Simulation summary

| formula | space group | system | functional | result |
|---|---|---|---|---|
| Ag3PSe4 | P-43n | P-site Mo, 1 in 4 | optB88-vdW | calculated gap between filled and empty levels 0.000 eV |
| BaMgSiS4 | P21/m | Mg-site Al, 1 in 4 | DD-r2SCANH | calculated gap between filled and empty levels 1.958 eV; net spin moment of the cell 1 μB; largest spin moment on one atom 0.301 μB |
| ZrTi2GeO8 | Cmm2 | neutral Ti monovacancy (site 1 of 2), 48-atom cell | HSE12s | calculated gap between filled and empty levels 0.101 eV; net spin moment of the cell 2 μB; largest spin moment on one atom 0.808 μB |
| La2MoO6 | I41/acd | Mo-site Pt, 1 in 4 | M05 | calculated gap between filled and empty levels 2.299 eV; net spin moment of the cell 2 μB; largest spin moment on one atom 0.672 μB |